Computed values

At the r2SCAN+rVV10 level, a surface Ta atom (bonded to 5 N, and to S of the adsorbate; 0.6 Å below the adsorbate-free surface's top heavy atom) beside intact adsorbed EtSH on bare cubic TaN(100), distorted (coverage 0.65 per nm²) (remark: the thin slab distorts; the surface is metastable, as it has a lower form) shows a length of the shortest tantalum–nitrogen bond of 2.19 Å, a largest bond length d(Ta–N) of 2.28 Å and a Ta–S bond length to the adsorbate of 2.62 Å.